{"formula": "Ga2Al4Sr", "sg": "Pmm2", "xc": "MACE-MPA-0 (machine-learned potential)", "remark": "doubtful: the cell and its end members may not have kept one structure", "E_mix (ref. SrGa6 and SrAl6, both P4/mmm) [meV atom⁻¹]": -25.36}